DFT results

Compound & Symmetry & Case & Method & Remark & Result \\
\hline
ordered Mn$_3$In$_{0.5}$Ga$_{0.5}$C & Fm$\bar{3}$m, No. 225 & - & HISS & - & cell volume per atom 15 Å3/atom \\
Ga$_7$P$_4$As$_2$Sb & R3m, No. 160 & - & HSE06 & doubtful: it includes the strain energy of another functional's geometry & formation energy per atom -0.4 eV per atom \\
InAuIrZr & F$\bar{4}$3m, No. 216 & - & r²SCAN & - & cell volume per atom 18 Å3/atom \\
NiPtMo$_2$ & P4/mmm, No. 123 & - & rMS-RPBEl & doubtful & average DOS within approximately ±0.2 eV of the Fermi level 0.886 states/eV per atom; Fermi-surface average of v$_F$ 3.061 10⁵ m/s \\
CaZn2GeSi & I-4m2 & - & GAM & - & average DOS within approximately ±0.2 eV of the Fermi level 0.123 states/eV per atom \\
CuNiCo & P4mm, No. 99 & - & EAM (force field) & without LO-TO splitting & top zone-centre optical mode 309 cm-1 \\
ZnNS$_3$ & C2/m, No. 12 & - & rVV10 & - & average DOS within approximately ±0.2 eV of the Fermi level 0.204 states/eV per atom \\
BiIn2SbTe6 & Pm & - & r2SCAN+D3(BJ) & - & lowest zone-center optical phonon frequency (negative if imaginary) 33.30 cm-1 \\
AgAu$_5$ & Cmmm, No. 65 & -0.5% uniaxial strain parallel to [010] & HSE06 & - & calculated bandgap energy 0.0 eV \\
germanium(II) sulfide & P3m1, No. 156 & biaxially strained by +2% in the (0001) plane, cell otherwise fixed & rev-vdW-DF2 & - & strain energy 5.291 meV/atom; mean in-plane stress σ$_∥$ (positive = tensile) 1.735 GPa \\
Cd$_4$SnSe$_5$ & I$\bar{4}$, No. 82 & - & LDA & - & effective mass of electrons 0.92 m₀ \\
Cd$_2$Au$_2$YMg & P$\bar{3}$m1, No. 164 & biaxial ε$_∥$ = +1%, (0001) plane & r²SCAN & - & average DOS within approximately ±0.2 eV of the Fermi level 0.452 states/eV per atom; strain energy 2.516 meV/atom; mean in-plane stress σ$_∥$ (positive = tensile) 1.922 GPa \\